{"compound": "Sc2Ge2S5", "space_group": "P-3m1", "system": "2D sheet, 2 ML", "method": "rev-vdW-DF2", "electron affinity [eV]": 5.2}
{"compound": "ordered MoSSe0.5Te0.5", "space_group": "Cm", "system": "2D sheet, 1-layer slab", "method": "PBE+D3(BJ)", "remark": "doubtful", "electron affinity [eV]": 3.4}
{"compound": "ordered Ga0.6Al0.4Sb(11-20)", "space_group": "R3m", "system": "4.3 Å thick", "method": "DFT (PBEsol)", "electron affinity [eV]": 3.8}
{"compound": "corundum-type Rh2O3(0001)", "system": "6.9 Å thick", "method": "optB88-vdW", "electron affinity [eV]": 4.8}
{"compound": "InGaAlN3(11-20)", "space_group": "P3m1", "system": "8.1 Å thick", "method": "HSE06@PBE", "electron affinity [eV]": 4.1}
{"compound": "SnSi3", "space_group": "Pmma", "system": "(100) surface, 7.9 Å film, hydrogen-capped", "method": "DFT (PBEsol)", "electron affinity [eV]": 3.8}
{"compound": "In3As2Sb(100)", "space_group": "I-4m2", "system": "4.4 Å thick", "method": "SCAN", "electron affinity [eV]": 3.8}
{"compound": "Sb2Se2Te", "space_group": "R-3m", "system": "2D sheet, 3 ML", "method": "PBEsol+D3", "electron affinity [eV]": 4.7}